Calculated properties

r²SCAN+rVV10 run on Sn₃Te₂S (Immm, no. 71) finished: electronic DOS at the Fermi energy = 0.015 per eV per atom
DFT-r2SCAN run on YNi₂In₂ (P4/nmm, no. 129) finished: Y 4d partial density of states at the Fermi level per eV per Y atom = 0.88, Ni 3d partial density of states at the Fermi level per eV per Ni atom = 0.65, In 5s partial density of states at the Fermi level per eV per In atom = 0.049, In 5p partial density of states at the Fermi level per eV per In atom = 0.46
DFT-r2SCAN run on Mg₃Cu₂Al₇ (R-3m, no. 166) finished: imaginary dielectric function ε_2 (interband only) at 3 eV = 10, imaginary dielectric function ε_2 (interband only) at 5 eV = 3.1
r²SCAN+U run on Na₄CuPoO₆ (C2/c, no. 15) finished: magnetic moment = 0.08 μ_B/atom